Simulation summary

Q: What does DFT (r2SCAN) give for GaIr2Y2 [C2/c, monoclinic]?
A: The reflectance (450 nm) is 45 %, the reflectance (550 nm) is 46 %, the reflectance (633 nm) is 50 % and the reflectance (650 nm) is 50 %.

Q: What does DFT (r2SCAN) give for AgPoF6 [Fm-3m]?
A: The reflectance (450 nm) is 0.0 %, the reflectance (550 nm) is 5 %, the reflectance (633 nm) is 57 % and the reflectance (650 nm) is 69 %.

Task: estimate the DFT (r2SCAN) result for Al8CoHf2 [P4/mmm, tetragonal].
Answer: reflectance (450 nm) 50 %, reflectance (550 nm) 49 %, reflectance (633 nm) 53 % and reflectance (650 nm) 54 %

Q: What does DFT (r2SCAN) give for AuIr2Y3 [P4/mmm, tetragonal]?
A: The reflectance (450 nm) is 32 %, the reflectance (550 nm) is 45 %, the reflectance (633 nm) is 59 % and the reflectance (650 nm) is 60 %.

Task: estimate the DFT (r2SCAN) result for AsMg2Pd8 [Immm, orthorhombic].
Answer: reflectance (450 nm) 53 %, reflectance (550 nm) 58 %, reflectance (633 nm) 61 % and reflectance (650 nm) 61 %

Task: estimate the DFT (r2SCAN) result for BaIrSi2 [R-3m].
Answer: reflectance (450 nm) 28 %, reflectance (550 nm) 42 %, reflectance (633 nm) 46 % and reflectance (650 nm) 47 %

Task: estimate the DFT (r2SCAN) result for Cu7Al [Fm-3m].
Answer: reflectance (450 nm) 54 %, reflectance (550 nm) 65 %, reflectance (633 nm) 77 % and reflectance (650 nm) 80 %

Task: estimate the DFT (r2SCAN) result for MoNi4Pt3 [I4/mmm, tetragonal].
Answer: reflectance (450 nm) 69 %, reflectance (550 nm) 70 %, reflectance (633 nm) 70 % and reflectance (650 nm) 71 %

Q: What does r²SCAN+rVV10 give for Ag2Br7Cs2Rb [I4/mmm, tetragonal]?
A: The reflectance (450 nm) is 2 %, the reflectance (550 nm) is 4 %, the reflectance (633 nm) is 15 % and the reflectance (650 nm) is 22 %.

Q: What does DFT (r2SCAN) give for In5La4Y [P4/mmm, tetragonal]?
A: The reflectance (450 nm) is 59 %, the reflectance (550 nm) is 61 %, the reflectance (633 nm) is 59 % and the reflectance (650 nm) is 60 %.

Task: estimate the DFT (r2SCAN) result for Au2GeMg8 [Immm, orthorhombic].
Answer: reflectance (450 nm) 69 %, reflectance (550 nm) 65 %, reflectance (633 nm) 58 % and reflectance (650 nm) 56 %

Q: What does DFT (r2SCAN) give for In2LaZr [P4/mmm, tetragonal]?
A: The reflectance (450 nm) is 48 %, the reflectance (550 nm) is 54 %, the reflectance (633 nm) is 56 % and the reflectance (650 nm) is 56 %.

Task: estimate the DFT (r2SCAN) result for monoclinic CoGe [C2/m, monoclinic].
Answer: reflectance (450 nm) 45 %, reflectance (550 nm) 45 %, reflectance (633 nm) 49 % and reflectance (650 nm) 50 %

Task: estimate the DFT (r2SCAN) result for Ti5NbC6 [C2/m].
Answer: reflectance (450 nm) 47 %, reflectance (550 nm) 45 %, reflectance (633 nm) 46 % and reflectance (650 nm) 46 %

Q: What does DFT (r2SCAN) give for AuIn3Mg3Pd2 [P-62m, hexagonal]?
A: The reflectance (450 nm) is 64 %, the reflectance (550 nm) is 65 %, the reflectance (633 nm) is 68 % and the reflectance (650 nm) is 68 %.

Task: estimate the DFT (r2SCAN) result for Ag3TeSe [R32].
Answer: reflectance (450 nm) 28 %, reflectance (550 nm) 34 %, reflectance (633 nm) 40 % and reflectance (650 nm) 41 %

Q: What does DFT (r2SCAN) give for Pt4SiSr4 [P4_2/n, tetragonal]?
A: The reflectance (450 nm) is 41 %, the reflectance (550 nm) is 49 %, the reflectance (633 nm) is 50 % and the reflectance (650 nm) is 51 %.

Q: What does DFT (r2SCAN) give for AlIn2Ir2NiZr3 [Amm2, orthorhombic]?
A: The reflectance (450 nm) is 52 %, the reflectance (550 nm) is 53 %, the reflectance (633 nm) is 53 % and the reflectance (650 nm) is 54 %.

Task: estimate the DFT (r2SCAN) result for Al5Ba2GeSr3 [P-6m2, hexagonal].
Answer: reflectance (450 nm) 46 %, reflectance (550 nm) 53 %, reflectance (633 nm) 52 % and reflectance (650 nm) 51 %

Task: estimate the DFT (r2SCAN) result for Ta3GaC [Cmcm].
Answer: reflectance (450 nm) 46 %, reflectance (550 nm) 51 %, reflectance (633 nm) 54 % and reflectance (650 nm) 55 %

Task: estimate the DFT (r2SCAN) result for InPd4Sn3Y2 [P-4m2, tetragonal].
Answer: reflectance (450 nm) 38 %, reflectance (550 nm) 46 %, reflectance (633 nm) 59 % and reflectance (650 nm) 60 %

Q: What does DFT (r2SCAN) give for Pd7Sn [Fm-3m, cubic]?
A: The reflectance (450 nm) is 55 %, the reflectance (550 nm) is 65 %, the reflectance (633 nm) is 67 % and the reflectance (650 nm) is 68 %.

Q: What does DFT (r2SCAN) give for La2Ni3P4Zn [P-4m2, tetragonal]?
A: The reflectance (450 nm) is 46 %, the reflectance (550 nm) is 46 %, the reflectance (633 nm) is 47 % and the reflectance (650 nm) is 47 %.

Task: estimate the DFT (r2SCAN) result for InLa3Y [Cmcm, orthorhombic].
Answer: reflectance (450 nm) 63 %, reflectance (550 nm) 66 %, reflectance (633 nm) 66 % and reflectance (650 nm) 66 %